r2SCAN on r2SCAN+rVV10 geometries predicts that a surface Si atom (bonded to F and 3 O, and to N of the adsorbate; 1.2 Å below the adsorbate-free surface's top heavy atom) beside intact adsorbed HNMe2 on α-cristobalite SiO2(101) with 4.9 F per nm² (coverage 0.61 per nm²) has a Bader effective charge of silicon in the ground state of 3.24 e and a Q_Bader of Si (final state, incl. core-hole charge) of 3.40 e.